At the RPBE level, Ni2GeSi (space group P21/m) (remark: +0.98 eV on another face) shows a RPBE adsorption energy of H relative to that of S of 0.31 eV.